We ran r2SCAN meta-GGA on the (001) surface of TlV3O8 (P21/m) and found that its surface energy is 0.14 J/m2.
We ran r2SCAN+rVV10 on Ba2HgTaO6 (110) (Fm-3m) and found that its surface energy is 1.03 J/m2.
We ran r2SCAN meta-GGA on NaCl-type BaO (100) and found that its surface energy is 0.39 J/m2.
When CdZn2I6 (111) (Fdd2) is calculated with r2SCAN+rVV10, the surface energy is 0.14 J/m2.